Computed values

PBEsol+DMFT gives Ta2Mo3W in Cmmm a computed Eg of 0.00 eV. evGW@r2SCAN gives Sc₂Se₂Te in #71 ((100) biaxial strain, ε∥ = +1.5%, ε⊥ = 0) a computed Eg of 2.32 eV. HSE06 gives Ti5TaN6 in P-3m1 a computed Eg of 0.00 eV. HISS predicts that InTi₂HfB in #123 has a computed Eg of 0.00 eV.